{"formula": "Pu4As3P", "sg": "Pm-3m", "case": "+1.5% (001) biaxial strain, out-of-plane dimension fixed", "xc": "HSE06 hybrid DFT", "remark": "doubtful: the cells may be in different spin or electronic states, so their differences needn't come from the stated change", "net magnetization [Bohr magnetons per atom]": 2.49}
{"formula": "Rh2Pd3", "sg": "R-3m", "case": "+0.8% strain applied along the [1-100] axis", "xc": "PET-OMat-S (machine-learned potential)", "average volume per atom [Å³/atom]": 14.8}
{"formula": "NiAg8", "sg": "I4/mmm", "xc": "MACE-MPA-0 (machine-learned potential)", "formation enthalpy [eV per atom]": 0.08}
{"formula": "TaMn2Ga", "sg": "Fm-3m", "xc": "DFT (PBEsol)", "Debye temperature from elastic constants [K]": 426.9}